First-principles data

## ZnZr4N3 in P6_3/mmc
r²SCAN results
nearest-neighbour Zr–N distance: 2.26 Å
nearest-neighbour Zn–Zr distance: 2.93 Å

## K4CePa3N8 in R-3m
r²SCAN results
nearest-neighbour Pa–N distance: 2.29 Å
nearest-neighbour Ce–N distance: 2.39 Å
nearest-neighbour K–N distance: 2.94 Å

## V6AuSn in Pm-3
r²SCAN results
first-neighbor distance r(V–V): 2.44 Å
nearest-neighbour V–Au distance: 2.76 Å
nearest-neighbour V–Sn distance: 2.78 Å

## Sc2Rh3Si in R-3m
r²SCAN results
nearest-neighbour Rh–Si distance: 2.43 Å
nearest-neighbour Sc–Rh distance: 2.76 Å